Calculated properties

* Ge(111), with one H on each top Ge atom, after replacing 4.8 H per nm² by F, removal of one surface atom as GeF4(g), 1.25 nm² cell: rev-vdW-DF2//r2SCAN+rVV10 (remark: not checked against measurements; an upper bound) removal energy (at the easiest site found, with any ligands taken from the surface) 3.50 eV
* SiO₂/GaN (polar faces), Ga atom (bonded to 2 N at 1.87 to 1.91 Å, 1 O at 1.93 Å and 1 F at 2.08 Å; bonded to the added F; 0.7 Å into the GaN from the interface at the Ga face (0001) of GaN) at an N vacancy with added F (charge +2; 1.4 Å into the GaN from the interface at the Ga face (0001) of GaN) in a stack: HSE06 ΔSCF (remark: atoms' shifts narrowly missed their lab check; one small model of the interface) core-level Ga 2p binding-energy shift (relative to the mean line inside the GaN without the defect) 2.32 eV
* N1 Ta2 in P-31m, no. 162, Gaᵢ: PBEsol on r2SCAN geometries (remark: not checked against measurements; it pushes an atom of N off its site) solution energy (against bulk Ga) 5.45 eV
* zinc-blende SiGe, Mn_Si, an ordered alloy, charge 0, spin 3/2, about C3v symmetry, nucleus: Ge with 3 Si at 2.37 to 2.40 Å and 1 Mn at 2.51 Å, 2.51 Å from the atom with the most spin, mean of 3 alike: PBEsol on HSE06 geometries (remark: may be spin-contaminated; sensitive to the k-mesh) net spin on the atom (in its Voronoi cell) -0.091 electrons
* fluorinated anatase TiO2(001), with 4.7 terminal F per nm², recoil ejection of F from the surface, kick along the outward normal to the F atom, which has 1 F-Ti bond to the surface and is outermost, 1.28 nm² cell at 0 K, one trajectory after a recoil of 7.188 eV: r2SCAN molecular dynamics magnetic moment within the F's atomic spheres (at 6.54 fs) 0.00 μB, magnetic moment within the F's atomic spheres (at 14.17 fs) 0.00 μB, magnetic moment within the F's atomic spheres (at 23.44 fs) 0.00 μB, magnetic moment within the F's atomic spheres (at 32.68 fs) 0.30 μB, magnetic moment within the F's atomic spheres (at 47.93 fs) 0.46 μB, magnetic moment within the F's atomic spheres (at 62.62 fs) 0.54 μB
* InAlP2 in P-4m2, Y on Al's site: DD-RSH-CAM only stable charge 0.00 e
* β-Si₃N₄ in P6₃/m, no. 176, B_Si–Si_N pair, on the N site with 3 Si neighbours at a mean 1.73 Å, net spin 0 μB at charge 0 and 1 μB at charge -1: DFT-r2SCAN (remark: the same atoms are lower as another defect; one charge is never the lowest (negative U); such values missed their lab check) relaxation energy (charge 0, from the geometry of charge -1) 1.05 eV, Huang Rhys factor (charge 0, from the geometry of charge -1) 20, effective phonon energy (charge 0, along the 0/-1 configuration coordinate) 46 meV, relaxation energy (charge -1, from the geometry of charge 0) 1.45 eV, Huang Rhys factor (charge -1, from the geometry of charge 0) 37, effective phonon energy (charge -1, along the 0/-1 configuration coordinate) 35 meV
* a-InGaZnO₄ obtained at a quenching rate of 270 K ps⁻¹, O atom (neighbours Ga at 1.78 Å (which has 4 O), Ga at 1.79 Å (5 O)), defect-free, quenched sample 6, rearranged to a lower form, 1 eV broadening, energy scale calibrated to ZnO's measured peak: LAK with a full core hole on r2SCAN geometries (remark: not checked against measurements; a learned potential made the glass) peak cross-section of the O K-edge absorption (the only peak) 1.04 Mb
* RuF₅* + H* → RuF₄* + HF* on RuAl(100) (Al termination, precovered with 14.9 H per nm²), 1.07 nm² cell: harmonic transition-state theory on RPBE//rev-vdW-DF2 (remark: the layer rearranges into a higher form than its reference, and a lower one may exist; only an estimate, as no saddle converged; may be too fast, as any rise to the separated fragments isn't counted) log10 of the forward rate constant in s⁻¹ (200 °C, per site at unit coverages) -14.1, log10 of the forward rate constant in s⁻¹ (300 °C, per site at unit coverages) -9.3, log10 of the forward rate constant in s⁻¹ (400 °C, per site at unit coverages) -5.9
* AlN(10-10) slab with each top Al terminated by a single NH₂ and each top N by a single H, C atom (in C9H17N2Zr; bonded to H, 2 C and Zr; one of 5 alike) of the adsorbed product of the step N-H* + ZrCp(NMe2)3 → N-Zr(C5H5)(NMe2)2* + HNMe2, coverage 1.08 per nm²: PBEsol ΔSCF on r2SCAN+rVV10 geometries (remark: not checked against measurements; the product may have lower forms) core-level C 1s binding-energy shift (relative to C bonded to H, 2 C and Zr in gaseous ZrCp(NMe2)3) -1.40 eV
* amorphous Al2O3 with 7.2 F per nm², ligand transfer F* + SiCl(CH3)3 → Cl* + SiF(CH3)3, which hands Cl to a top Al atom (originally bonded to 2 O and 2 F), 1.11 nm² cell: r2SCAN+rVV10 (remark: not checked against measurements; one patch of a glass that a learned potential made; the surface is metastable, as it has a lower form) energy of the most strongly bound state found (relative to the separated reactants) -1.38 eV, reaction energy (from the most strongly bound state found to the separated products) 1.22 eV
* Cl dopant at the O site of amorphous In-Ga-O with cation ratio In:Ga = 2:1, charge +1, as a chloride ion, with Cl bonded to Ga at 2.19 Å, Ga at 2.64 Å, In at 2.89 Å: DFT-r2SCAN (remark: a learned potential made the glass) highest harmonic wavenumber of the defect's atoms, with the host held 332 cm-1, Bader charge of that Cl -0.63 e
* Ru(0001), with a quarter layer of O in hcp hollows (2×2), band of the scissor of CH2 bonded to C and Zn (one mode per cell) at the reacting site after the step ZnEt2 → ZnEt* + Et*, 1.0 nm² cell: DFT-PBEsol (remark: not checked against measurements; the product may have lower forms) infrared intensity (per cell, field normal to the surface) 0.5 km/mol
* (0001) face of 4H-SiC with one H on each top Si atom, after adsorbing 4.1 HCl units per nm², 0.98 nm² cell: r2SCAN+rVV10 (remark: a rebuilt layer, which a real surface needn't reach; on the hexagonally stacked one of this polytype's two terraces) mean Bader charge before the modification (lifted surface C bonded to 1 H of the added atoms) -2.89 e, mean Bader charge after the modification (lifted surface C bonded to 1 H of the added atoms) -1.52 e, mean length of the intact back bonds to Si before the modification (lifted surface C bonded to 1 H of the added atoms) 1.879 Å, mean length of the intact back bonds to Si after the modification (lifted surface C bonded to 1 H of the added atoms) 1.863 Å
* reaction Cu(hfac)(vtms)* → Cu(CF3C(O)CC(CF3)O)(vtms)* + H* on Al-terminated θ-CuAl2(001) precovered with 1.6 hfac per nm², 1.83 nm² cell, hfac: hexafluoroacetylacetonate, vtms: vinyltrimethylsilane, SiC5H12: optB88-vdW//rev-vdW-DF2 (remark: the same calculation in rev-vdW-DF2 missed its lab check on clean surfaces' barriers; the surface itself rearranges; the layer rearranges into a higher form than its reference, and a lower one may exist; it binds differently on the clean surface) energy of the transition state less that on the clean surface, both relative to the gas 1.37 eV
* gas-phase ligand exchange MoO2(acac)2 + BH3 → MoH(O)2(acac) + BH2OC(CH3)(CHC(CH3)(O)), acac: acetylacetonate: PBE0-D3(BJ)//ωB97X-D3(BJ) (ωB97X-V for some structures) (remark: not checked against measurements) transition-state enthalpy at 298 K (relative to the separated reactants, singlet path, step 1 of 2) -28.4 kJ/mol
* ZB InP, N_P–v_In pair, charge -2, spin 1/2, about Cs symmetry, nucleus: P with 4 In at 2.56 to 2.58 Å, 4.06 Å from the atom with the most spin, mean of 2 alike: DD-PBE0 on HSE06 geometries net spin on the atom (in its Voronoi cell) 0.043 electrons
* hydroxylated monoclinic HfO2(-111), with 2.3 terminal OH, 2.3 bridging OH and 2.3 H2O per nm², surface Hf atom (bonded to 6 O, and to O of the adsorbate; 2.0 Å below the adsorbate-free surface's top heavy atom) beside intact adsorbed iPrOH, coverage 0.76 per nm²: HSE06 ΔSCF on r2SCAN+rVV10 geometries (remark: its lab check passed, but had no case like this; less sure for a transition metal in a compound) core-level Hf 4f7/2 binding-energy shift (relative to the substrate's own line) 0.31 eV
* a-InGaZnO (In:Ga:Zn = 3:1:1), O atom (neighbours In at 2.08 Å (which has 4 O), In at 2.26 Å (4 O), In at 2.26 Å (6 O); 2.29 Å from the defect) at an O vacancy (charge 0; the missing O was bonded to 4 In; nearest metals In at 1.8 Å, In at 1.9 Å, In at 2.3 Å, In at 2.8 Å and Zn at 3.8 Å), 1 eV broadening, energy scale calibrated to ZnO's measured peak: r2SCAN with half a core hole (remark: such values missed their lab check; a learned potential made the glass; the structure isn't a minimum in HSE06; includes a lasting rearrangement of the glass) onset of the O K-edge absorption (where the cross-section reaches 0.25 Mb) 529.60 eV, centroid of the O K-edge absorption (over 528 to 548 eV) 537.81 eV, peak energy of the O K-edge absorption (1st of 3 peaks) 530.5 eV, peak energy of the O K-edge absorption (2nd of 3 peaks) 532.6 eV, peak energy of the O K-edge absorption (3rd of 3 peaks) 539.0 eV
* hydroxylated α-cristobalite SiO₂(101) (single silanols, 4.9 OH/nm²), Cl atom (in C2H5Cl3W; bonded to W; accepting an H bond from O; one of 3 alike) of the adsorbed product of the step O-WCl4* + BEt3 → O-WEtCl3* + BEt2Cl (earlier: WCl5 binds at O-H and loses Cl as HCl), coverage 0.61 per nm²: r2SCAN on r2SCAN+rVV10 geometries (remark: the product may have lower forms) Bader charge of Cl (ground state) -0.55 e, Bader charge of Cl (with the core hole, counting its charge) 0.08 e, adsorbate's gain of Bader electrons with the core hole (which overstates the charge transfer) 0.16, range of the initial-state Cl 2p3/2 shifts over the like atoms (highest less lowest) 0.46 eV
* ligand substitution in aqueous medium ([TaO(OH)₃(H₂O)₂] + C₆H₆O₃ ⇄ [Ta(C₆H₅O₃)(OH)₄] + 2 H₂O), ligand, in any protonation state: maltolate: ωB97M-V/SMD//B3LYP-D4 with no outer waters (remark: not checked against measurements, and ωB97M-V/SMD's mean absolute error on binding constants is 9.3 log units) log10 of the equilibrium constant at 25 °C 9.4, standard Gibbs energy of reaction at 25 °C -53.7 kJ/mol
* gaseous GeI, name: iodogermylidyne radical: G0W0@ωB97X-D3(BJ)//ωB97X-D3(BJ) (remark: not checked against measurements) binding energy of occupied level 1 (counted from the highest, with levels of like energy grouped) 7.3 eV, binding energy of occupied level 2 (counted from the highest, with levels of like energy grouped) 10.0 eV, binding energy of occupied level 3 (counted from the highest, with levels of like energy grouped) 10.2 eV, binding energy of occupied level 4 (counted from the highest, with levels of like energy grouped) 10.4 eV, binding energy of occupied level 5 (counted from the highest, with levels of like energy grouped) 10.5 eV, binding energy of occupied level 6 (counted from the highest, with levels of like energy grouped) 15.2 eV
* a-InGaZnO (In:Ga:Zn = 10:1:1), O atom (of a hydroxyl; neighbours In at 2.14 Å (which has 5 O), In at 2.17 Å (6 O); H at 0.966 Å; 0.97 Å from the defect) at interstitial H (charge +1; as a hydroxyl; nearest metals In at 2.8 Å, Zn at 2.8 Å, In at 2.9 Å, Ga at 3.4 Å and In at 3.7 Å), 1 eV broadening, energy scale calibrated to ZnO's measured peak: LAK with a full core hole on r2SCAN geometries (remark: not checked against measurements; a learned potential made the glass; includes a lasting rearrangement of the glass) peak cross-section of the O K-edge absorption (1st of 4 peaks) 1.09 Mb, peak cross-section of the O K-edge absorption (2nd of 4 peaks) 1.17 Mb, peak cross-section of the O K-edge absorption (3rd of 4 peaks) 0.69 Mb, peak cross-section of the O K-edge absorption (4th of 4 peaks) 0.36 Mb
* SiH₃SiH₂SiH₂(ads) → SiH₂SiH₂(ads) + SiH₃(ads) on Mo/Si-terminated t-MoSi₂(110): harmonic transition-state theory on RPBE//rev-vdW-DF2 (remark: a bond is so stretched that an adsorbate may be little more than its pieces) log10 of the forward rate constant in s⁻¹ (200 °C) 8.4, log10 of the forward rate constant in s⁻¹ (300 °C) 9.2, log10 of the forward rate constant in s⁻¹ (400 °C) 9.7
* H in place of one Si atom 0.3 Å below the Si-terminated C49-TiSi2(021) surface, axes a < c < b, H sits at the side of the vacancy, whose formation is included: RPBE on rescaled rev-vdW-DF2 geometries (remark: the same calculation in rev-vdW-DF2 missed its lab check on pure metals; the real surface would probably be partly covered by its own adatoms) substitution energy (H taken from gaseous ½ H2, Si returned to solid Si) 0.44 eV, segregation energy (from the like site 5.1 Å deep, negative if this site is favored) -1.47 eV
* Ca5 Hf4 O13 in Cmc2₁, no. 36: r2SCAN+rVV10 (remark: this method missed its lab check) computed band gap 5.09 eV
* initially bare Au(100), after adsorbing 23.8 H per nm², 1.34 nm² cell: r2SCAN+rVV10 (remark: a rebuilt layer, which a real surface needn't reach) mean Bader charge before the modification (surface Au bonded to 1 H of the added atoms) 0.03 e, mean Bader charge after the modification (surface Au bonded to 1 H of the added atoms) 0.01 e, mean length of the intact back bonds to Au before the modification (surface Au bonded to 1 H of the added atoms) 2.896 Å, mean length of the intact back bonds to Au after the modification (surface Au bonded to 1 H of the added atoms) 2.927 Å
* isolated Ni adatom on Ir(111) under 3% biaxial tensile strain: DFT-PBEsol (remark: the same calculation in r2SCAN+rVV10 missed its lab check on metal adatoms) adsorption energy from the free atom (negative if bound) -4.886 eV
* monoclinic ZrO₂ in P2₁/c, no. 14, Ta_Zr–v_O pair, charge 0, spin 1/2, on the O site with 4 Zr at a mean 2.21 Å, about C1 symmetry, nucleus: Zr with 6 O at 2.08 to 2.22 Å, 3.34 Å from the atom with the most spin: DD-PBE0 on HSE06 geometries (remark: hardly checked against measurements for such a metal; the isotropic part lacks core polarization) axial ⁹¹Zr hyperfine coupling b (A∥ = a + 2b) -2.68 MHz
* rutile GeO₂ in P4₂/mnm, no. 136, Caᵢ, in the lowest form on its migration path: DFT-r2SCAN (remark: a rival form or path lies close; not checked against measurements) relaxation volume (charge +2, Fermi level at the valence band top) 25.5 Å³, relaxation volume (charge +2, Fermi level at the conduction band bottom) 41.9 Å³
* WS₂, 6 layers, stacking sequence AbA/BcB/CaC/AbA/CaC/BcB, sites lettered from the bottom, anions in capitals: rev-vdW-DF2 with spin-orbit coupling (remark: not checked against measurements) share of the conduction band minimum on layer 5 from the bottom 5 %, share of the conduction band minimum on layer 6 from the bottom 3 %
* bare Ni(111), N atom (in H3N2; bonded to 2 H and N, and to Ni of the surface) of the adsorbed product of the step N2H4 → NHNH2* + H* (N2H4 dissociates at a bond to H), coverage 1.20 per nm²: PBEsol ΔSCF on r2SCAN+rVV10 geometries (remark: the product may have lower forms) core-level N 1s binding energy (from the Fermi level, calibrated to one measured line) 400.35 eV